Calculated properties

Li4TiSnN4 [C2/m] by RPA@r2SCAN (remark: doubtful: the cell and its end members may not have kept one structure) → excess enthalpy over a mechanical mixture of P3̄m1 Li₂TiN₂ and P3̄m1 Li₂SnN₂ 55.71 meV atom⁻¹